DFT results

Formula & Space group & experiment & Functional & Density [g/cm³] & Energy above competing phases [meV/atom] & Cohesive energy [eV/atom] \\
\hline
LaMnO3 & Fdd2 & LaMnO3 (Pnma): density 6600 kg/m³ (298 K, from lattice constants); LaMnO3 (perovskite, Pnma): cohesive energy 6.084 eV per atom & DFT-PBE & 5.62 & 168 & 5.95 \\